Computed values

Q: What does r2SCAN+rVV10 give for defective TiO2 (structure type α-PbO2) with 1 O missing and 1 Ti substituted by Be in 12 f.u. (lowest arrangement found, stress-free, space group P1) (remark: not checked against measurements; the α-PbO2-type cell's phonons weren't tested)?
A: The average Ti bond length is 1.929 Å, the effective number of neighbours coordinating titanium is 5.3, the average Be bond length is 1.563 Å and the effective number of neighbours coordinating beryllium is 3.

Task: estimate the r2SCAN+rVV10 result for a rutile (100) TiO2/GeO2 SL (2 and 1 cation planes in turn, stress-free, space group Pnnm) (remark: not checked against measurements).
Answer: average Ti bond length 1.947 Å, minimum first-shell bond length R_min of Ti 1.910 Å, effective number of neighbours coordinating titanium 5.9, maximum Ti displacement from the ideal position 0.04 Å, average Ge bond length 1.899 Å and minimum first-shell bond length R_min of Ge 1.885 Å

Task: estimate the r2SCAN+rVV10 result for α-PbO2-type TiO2 with 1 Al for Ti and 1 Cl for O in 8 formula units (lowest arrangement found, stress-free, space group P1) (remark: not checked against measurements; the α-PbO2-type cell's phonons weren't tested).
Answer: average Ti bond length 1.926 Å, effective number of neighbours coordinating titanium 5, average Al bond length 1.889 Å and effective number of neighbours coordinating aluminum 5.3

Q: What does r2SCAN+rVV10 give for the (100) boundary between ferroelectric domains with polarizations 180° apart in tetragonal BaTiO3 (at -2% biaxial strain across the polar axis)?
A: The d_mean(Ti) inside a domain is 2.001 Å, the d_mean(Ba) inside a domain is 2.825 Å, the mean Ti bond length at the domain wall is 2.001 Å, the mean Ba bond length at the domain wall is 2.825 Å, the d_mean(Ba) at the domain-wall-motion transition state is 2.823 Å and the d_mean(Ti) at the domain-wall-motion transition state is 1.993 Å.

Task: estimate the r2SCAN+rVV10 result for (Sr + F)-doped rutile TiO2 (16-f.u. cell, 1 Ti replaced with Sr, 2 O replaced with F) (lowest arrangement found, stress-free, space group P1) (remark: not checked against measurements; the rutile cell can't hold a distortion that may lower it).
Answer: average Ti bond length 1.946 Å, minimum first-shell bond length R_min of Ti 1.791 Å, effective number of neighbours coordinating titanium 5.6, maximum Ti displacement from the ideal position 0.26 Å, average Sr bond length 2.293 Å and minimum first-shell bond length R_min of Sr 2.240 Å

Q: What does r2SCAN+rVV10 give for the rutile phase of TiO2 ((111) film strained 50% of the way to the lattice of RuO2, space group C2/m) (remark: not checked against measurements; its symmetry isn't settled)?
A: The average Ti bond length is 1.949 Å, the minimum first-shell bond length R_min of Ti is 1.903 Å, the effective number of neighbours coordinating titanium is 5.9, the maximum Ti displacement from the ideal position is 0.09 Å and the maximum O displacement from the ideal position is 0.01 Å.

Task: estimate the r2SCAN+rVV10 result for α-PbO2-type TiO2 with 1 Sn for Ti in 8 formula units (stress-free, space group C2) (remark: not checked against measurements; the α-PbO2-type cell's phonons weren't tested).
Answer: average Ti bond length 1.941 Å, effective number of neighbours coordinating titanium 5.5, average Sn bond length 2.045 Å and effective number of neighbours coordinating tin 5.9

Q: What does r2SCAN+rVV10 give for the rutile phase of TiO2 ((001) film at +1% biaxial strain, space group I212121) (remark: not checked against measurements; its symmetry isn't settled)?
A: The average Ti bond length is 1.957 Å, the minimum first-shell bond length R_min of Ti is 1.907 Å, the effective number of neighbours coordinating titanium is 5.9, the maximum Ti displacement from the ideal position is 0.07 Å and the maximum O displacement from the ideal position is 0.00 Å.

Task: estimate the r2SCAN+rVV10 result for Sr-substituted anatase TiO2 with 2 Sr on the Ti sublattice and 2 vacancies on the O sublattice per 8 f.u. (lowest arrangement found, stress-free, space group P-1) (remark: not checked against measurements; the anatase cell is probably only metastable; the anatase cell is partly reconstructed).
Answer: average Ti bond length 1.870 Å, minimum first-shell bond length R_min of Ti 1.726 Å, effective number of neighbours coordinating titanium 4.5, maximum Ti displacement from the ideal position 0.52 Å, average Sr bond length 2.474 Å and minimum first-shell bond length R_min of Sr 2.355 Å

Task: estimate the r2SCAN+rVV10 result for TiO2:Ta (anatase, 4 Ta in place of Ti plus 1 vacant Ti site per 12 f.u.) (lowest arrangement found, stress-free, space group P1) (remark: not checked against measurements).
Answer: average Ti bond length 1.949 Å, minimum first-shell bond length R_min of Ti 1.794 Å, effective number of neighbours coordinating titanium 5.8, maximum Ti displacement from the ideal position 0.19 Å, average Ta bond length 1.955 Å and minimum first-shell bond length R_min of Ta 1.837 Å

Task: estimate the r2SCAN+rVV10 result for rutile TiO2 with 2 Y for Ti and 1 O vacancy in 8 formula units (lowest arrangement found, (001) film at -2% biaxial strain, space group Imm2) (remark: not checked against measurements).
Answer: average Ti bond length 1.892 Å, minimum first-shell bond length R_min of Ti 1.764 Å, effective number of neighbours coordinating titanium 4.8, maximum Ti displacement from the ideal position 0.42 Å, average Y bond length 2.228 Å and minimum first-shell bond length R_min of Y 2.205 Å

Task: estimate the r2SCAN+rVV10 result for rutile TiO2 ((100) film strained 50% of the way to the lattice of MoO2, space group Pnnm) (remark: not checked against measurements).
Answer: average Ti bond length 1.946 Å, minimum first-shell bond length R_min of Ti 1.926 Å, effective number of neighbours coordinating titanium 5.9, maximum Ti displacement from the ideal position 0.00 Å and maximum O displacement from the ideal position 0.05 Å

Q: What does r2SCAN+rVV10 give for anatase TiO2 with 1 Al for Ti and 1 interstitial H in 16 formula units (lowest arrangement found, stress-free, space group P1) (remark: not checked against measurements)?
A: The average Ti bond length is 1.943 Å, the minimum first-shell bond length R_min of Ti is 1.813 Å, the effective number of neighbours coordinating titanium is 5.9, the maximum Ti displacement from the ideal position is 0.16 Å, the average Al bond length is 1.899 Å and the minimum first-shell bond length R_min of Al is 1.848 Å.

Q: What does r2SCAN+rVV10 give for rutile-structured TiO2 with Ti-site Si substitution (1 in 8 f.u.) ((001) film at 0% biaxial strain, space group C2/m) (remark: not checked against measurements)?
A: The average Ti bond length is 1.944 Å, the minimum first-shell bond length R_min of Ti is 1.873 Å, the effective number of neighbours coordinating titanium is 5.8, the maximum Ti displacement from the ideal position is 0.15 Å, the average Si bond length is 1.807 Å and the minimum first-shell bond length R_min of Si is 1.780 Å.

Q: What does r2SCAN+rVV10 give for the (100) boundary between ferroelectric domains with polarizations 180° apart in tetragonal PbTiO3 (held at its room-temperature lattice)?
A: The d_mean(Ti) inside a domain is 2.010 Å, the d_mean(Pb) inside a domain is 2.653 Å, the mean Ti bond length at the domain wall is 2.004 Å, the mean Pb bond length at the domain wall is 2.819 Å, the d_mean(Pb) at the domain-wall-motion transition state is 2.827 Å and the d_mean(Ti) at the domain-wall-motion transition state is 1.994 Å.

Task: estimate the r2SCAN+rVV10 result for anatase TiO2 with 2 In for Ti and 2 interstitial Li in 8 formula units (lowest arrangement found, stress-free, space group P1) (remark: not checked against measurements).
Answer: average Ti bond length 1.943 Å, effective number of neighbours coordinating titanium 5.5, average In bond length 2.135 Å, effective number of neighbours coordinating indium 5.9, average Li bond length 1.963 Å and effective number of neighbours coordinating lithium 4.5

Task: estimate the r2SCAN+rVV10 result for α-PbO2-structured TiO2 with 1 Sc_Ti and 1 Ta_Ti substitutions in 8 formula units (lowest arrangement found, stress-free, space group C2) (remark: not checked against measurements; the α-PbO2-type cell's phonons weren't tested).
Answer: average Ti bond length 1.938 Å, effective number of neighbours coordinating titanium 5.5, average Ta bond length 1.980 Å, effective number of neighbours coordinating tantalum 5.7, average Sc bond length 2.084 Å and effective number of neighbours coordinating scandium 5.9

Q: What does r2SCAN+rVV10 give for the anatase polymorph of TiO2 with 1 Ti-site vacancy and substitution of 4 O by F per 8 formula units (lowest arrangement found, stress-free, space group P2) (remark: not checked against measurements)?
A: The average Ti bond length is 1.927 Å and the effective number of neighbours coordinating titanium is 5.7.

Q: What does r2SCAN+rVV10 give for Ruddlesden-Popper Sr3Ti2O7 with 1 La for Sr and 1 Na for Sr in 2 formula units (lowest arrangement found, stress-free, space group P1) (remark: not checked against measurements)?
A: The average Ti bond length is 1.942 Å, the minimum first-shell bond length R_min of Ti is 1.838 Å, the effective number of neighbours coordinating titanium is 5.8, the maximum Ti displacement from the ideal position is 0.16 Å and the maximum O displacement from the ideal position is 0.24 Å.

Task: estimate the r2SCAN+rVV10 result for α-PbO2-structured TiO2 with 2 La_Ti and 1 W_Ti substitutions in 8 formula units (lowest arrangement found, stress-free, space group C2) (remark: not checked against measurements; the α-PbO2-type cell is partly reconstructed; the α-PbO2-type cell's phonons weren't tested).
Answer: average Ti bond length 1.930 Å, effective number of neighbours coordinating titanium 5.1, average W bond length 1.906 Å, effective number of neighbours coordinating tungsten 5.7, average La bond length 2.462 Å and effective number of neighbours coordinating lanthanum 7.6

Task: estimate the r2SCAN+rVV10 result for brookite TiO2 with 1 Al for Ti and 1 P for Ti in 8 formula units (lowest arrangement found, stress-free, space group P1) (remark: not checked against measurements; the brookite cell is partly reconstructed; the brookite cell's phonons weren't tested).
Answer: average Ti bond length 1.933 Å, effective number of neighbours coordinating titanium 5.4, average Al bond length 1.900 Å, effective number of neighbours coordinating aluminum 5.8, average P bond length 1.548 Å and effective number of neighbours coordinating phosphorus 4

Task: estimate the r2SCAN+rVV10 result for defective TiO2 (structure type α-PbO2) with 1 O missing and 1 Ti substituted by Ba in 8 f.u. (lowest arrangement found, stress-free, space group P1) (remark: not checked against measurements; the α-PbO2-type cell is probably only metastable; the α-PbO2-type cell is partly reconstructed; the α-PbO2-type cell's phonons weren't tested).
Answer: average Ti bond length 1.922 Å, effective number of neighbours coordinating titanium 5, average Ba bond length 2.657 Å and effective number of neighbours coordinating barium 8.3

Task: estimate the r2SCAN+rVV10 result for anatase-type TiO2 doped with 2 Ti-site Sc and 2 O-site Cl per 8 formula units (lowest arrangement found, stress-free, space group P1) (remark: not checked against measurements).
Answer: average Ti bond length 1.918 Å, effective number of neighbours coordinating titanium 5.3, average Sc bond length 2.028 Å and effective number of neighbours coordinating scandium 4.1

Task: estimate the r2SCAN+rVV10 result for an anatase cell of 8 TiO2 units with 1 of its titanium atoms replaced by hafnium ((001) film at -2% biaxial strain, space group P-4) (remark: not checked against measurements).
Answer: average Ti bond length 1.934 Å, minimum first-shell bond length R_min of Ti 1.878 Å, effective number of neighbours coordinating titanium 5.8, maximum Ti displacement from the ideal position 0.07 Å, average Hf bond length 2.036 Å and minimum first-shell bond length R_min of Hf 2.007 Å

Q: What does r2SCAN+rVV10 give for Ce-substituted brookite TiO2 (3 Ce replacing Ti per 8 formula units) (one quasi-random cell, stress-free, space group P1) (remark: not checked against measurements; the brookite cell is partly reconstructed; the brookite cell's phonons weren't tested)?
A: The average Ti bond length is 1.930 Å, the effective number of neighbours coordinating titanium is 5.2, the average Ce bond length is 2.304 Å and the effective number of neighbours coordinating cerium is 6.8.

Q: What does r2SCAN+rVV10 give for the anatase polymorph of TiO2 with 1 O-site vacancy and substitution of 2 Ti by Al per 24 formula units (lowest arrangement found, stress-free, space group P2/m) (remark: not checked against measurements)?
A: The average Ti bond length is 1.938 Å, the minimum first-shell bond length R_min of Ti is 1.781 Å, the effective number of neighbours coordinating titanium is 5.8, the maximum Ti displacement from the ideal position is 0.30 Å, the average Al bond length is 1.840 Å and the minimum first-shell bond length R_min of Al is 1.775 Å.

Task: estimate the r2SCAN+rVV10 result for α-PbO2-type TiO2 with 1 Er for Ti and 1 Ta for Ti in 8 formula units (lowest arrangement found, stress-free, space group C2) (remark: not checked against measurements; the α-PbO2-type cell is partly reconstructed; the α-PbO2-type cell's phonons weren't tested).
Answer: average Ti bond length 1.939 Å, effective number of neighbours coordinating titanium 5.6, average Ta bond length 2.071 Å, effective number of neighbours coordinating tantalum 6.7, average Er bond length 2.260 Å and effective number of neighbours coordinating erbium 6.9

Q: What does r2SCAN+rVV10 give for anatase-type TiO2 doped with 2 Ti-site P and 2 O-site N per 8 formula units (lowest arrangement found, stress-free, space group P21) (remark: not checked against measurements)?
A: The average Ti bond length is 1.932 Å, the minimum first-shell bond length R_min of Ti is 1.790 Å, the effective number of neighbours coordinating titanium is 5.4, the maximum Ti displacement from the ideal position is 0.27 Å, the average P bond length is 1.584 Å and the minimum first-shell bond length R_min of P is 1.544 Å.

Task: estimate the r2SCAN+rVV10 result for α-PbO2-type TiO2 with 1 In for Ti and 1 F for O in 8 formula units (lowest arrangement found, stress-free, space group P1) (remark: not checked against measurements; the α-PbO2-type cell's phonons weren't tested).
Answer: average Ti bond length 1.934 Å, effective number of neighbours coordinating titanium 5.4, average In bond length 2.115 Å and effective number of neighbours coordinating indium 5.8

Q: What does r2SCAN+rVV10 give for rutile-structured TiO2 with Ti-site Sn substitution (4 in 8 f.u.) (one quasi-random cell, stress-free, space group Cm) (remark: not checked against measurements)?
A: The average Ti bond length is 1.961 Å, the minimum first-shell bond length R_min of Ti is 1.897 Å, the effective number of neighbours coordinating titanium is 5.8, the maximum Ti displacement from the ideal position is 0.15 Å, the average Sn bond length is 2.051 Å and the minimum first-shell bond length R_min of Sn is 2.027 Å.

Task: estimate the r2SCAN+rVV10 result for a rutile (001) TiO2/HfO2 SL (3 and 1 cation planes in turn, stress-free, space group Imma) (remark: not checked against measurements).
Answer: average Ti bond length 1.949 Å, minimum first-shell bond length R_min of Ti 1.843 Å, effective number of neighbours coordinating titanium 5.7, maximum Ti displacement from the ideal position 0.19 Å, average Hf bond length 2.066 Å and minimum first-shell bond length R_min of Hf 2.061 Å

Q: What does r2SCAN+rVV10 give for rutile TiO2 with 2 Gd_Ti and 1 V_O per 16-f.u. cell (lowest arrangement found, stress-free, space group P1) (remark: not checked against measurements; the rutile cell is partly reconstructed; the rutile cell can't hold a distortion that may lower it)?
A: The average Ti bond length is 1.929 Å, the minimum first-shell bond length R_min of Ti is 1.759 Å, the effective number of neighbours coordinating titanium is 5.3, the maximum Ti displacement from the ideal position is 0.51 Å, the average Gd bond length is 2.265 Å and the minimum first-shell bond length R_min of Gd is 2.180 Å.